Calculated properties

r²SCAN+rVV10 with HSE06 band edges predicts that the cubic GeTe(100)/Na3AgO2(110) heterojunction has a valence band offset of the film with respect to the substrate of 1.46 eV and a conduction band offset of the film with respect to the substrate of -0.552 eV.
r²SCAN+rVV10 with HSE06 band edges predicts that Fddd Sc2S3(001) on Pn-3m Cu2O(110) has a valence band offset of the film with respect to the substrate of -0.577 eV and a conduction band offset of the film with respect to the substrate of -0.597 eV.
r²SCAN+rVV10 predicts that ZnSnO3(11-20) grown on MgH2(100) has an interface separation energy of 2.45 J/m^2, a shortest interfacial contact distance of 1.68 Å and a dipole-induced potential shift at the interface of 1.10 eV.
r²SCAN+rVV10 with HSE06 band edges predicts that the TaS2/single-layer ZrSe2 contact (remark: this method failed a lab check: a barrier's change between two contacts, against spectra) has an electron Schottky barrier of 0.985 eV and a hole Schottky barrier of 0.0572 eV.
r²SCAN+rVV10 with HSE06 band edges gives P-43m Cu3NbSe4(100) on P4/nmm BiOCl(001) a valence band offset of the film with respect to the substrate of 2.80 eV and a conduction band offset of the film with respect to the substrate of 1.58 eV.
HSE06 + spin-orbit coupling predicts that In0.3125Al0.375Ga0.3125N/Al0.875Ga0.125N on Al0.0625Ga0.9375N(0001) has a conduction band offset of the second layer with respect to the first layer of 1.56 eV, a calculated bandgap of the first layer of 2.67 eV and a calculated bandgap of the second layer of 4.83 eV.
HSE06 with r²SCAN's spin-orbit shift predicts that MoS2 on PtS2 has a calculated bandgap of the bottom layer of 2.62 eV and a calculated bandgap of the top layer of 2.07 eV.
r²SCAN gives tetragonal MnFeAl4 [P4/mmm] a B0 of 116 GPa.